Calculated properties

- reaction Ir(C2H4)2(acac)* → Ir(CH3C(O)CC(CH3)O)(C2H4)2* + H* on Ir(211) precovered with 7.7 O per nm², 1.82 nm² cell, acac: acetylacetonate: RPBE//rev-vdW-DF2 energy of the transition state relative to the gas-phase reactant 2.53 eV, energy of the transition state less that on the clean surface, both relative to the gas 2.42 eV
- the reaction (CH3)2NNH2* → N(CH3)2* + NH2* on Rh(111) precovered with 1.9 (MeCp) per nm², 1.57 nm² cell: rev-vdW-DF2 (remark: this method missed its lab check on clean surfaces' barriers; any barrier to entering the layer is left out) energy of the transition state relative to the gas-phase reactant -0.90 eV
- the reaction Ru(C6H6)(tmm)* → Ru(C6H6)* + tmm* on Ru(0001) precovered with 7.5 CO per nm², 1.59 nm² cell, tmm: trimethylenemethane: RPBE//rev-vdW-DF2 (remark: the path may rise further; only an estimate, as no saddle converged) energy of the transition state relative to the gas-phase reactant 6.35 eV
- the reaction MoF6* → MoF5* + F* on Mo(321) precovered with 7.2 CO per nm², 1.11 nm² cell: optB88-vdW//rev-vdW-DF2 (remark: the same calculation in rev-vdW-DF2 missed its lab check on clean surfaces' barriers; the layer rearranges into a higher form than its reference, and a lower one may exist) energy of the transition state relative to the gas-phase reactant -1.93 eV